{"compound": "tetragonal Ba6GeO2Si", "space_group": "I-42m", "method": "hybrid DFT (HSE06)", "remark": "doubtful: the cell and its end members may not have kept one structure", "energy of mixing from Ba3GeO and Ba3SiO in the I4/mcm structure [meV/atom]": 0.056}